Ga2PN (Pmc21) / LDA (remark: doubtful: it includes the strain energy of another functional's geometry) / GaN–GaP mixing energy (P63mc endmembers as reference) 175.9 meV/atom
YHBr₂ (P6₃/mmc) / vdW-DF-C09 / mean atomic volume 21.3 A^3/atom
Al₅P₃NSb (R3m) / r²SCAN / min. optical phonon freq. at Γ (imag. as negative) 51.31 cm-1
TiPtSi (F4̄3m), -0.5% biaxial strain parallel to (001) / r²SCAN / mean atomic volume 16.8 A^3/atom